Calculated properties

reaction RuCp(CO)* → Ru(CO)* + (Cp)* on Ru(10-11) | r²SCAN+rVV10//rev-vdW-DF2 (remark: this method puts whole depositions too far uphill) | reaction energy (each species adsorbed separately) -0.17 eV
Mo(110) with 5.4 Cl per nm² on its terrace, etch step *MoCl3 + *Cl → MoCl4(g) (the Mo is an adatom, and takes Cl from the terrace), 1.12 nm² cell | RPBE//r²SCAN+rVV10 (remark: not checked against measurements; a structure isn't fully relaxed; its electronic state is in doubt) | reaction energy (to the adsorbed products, before desorption) -0.33 eV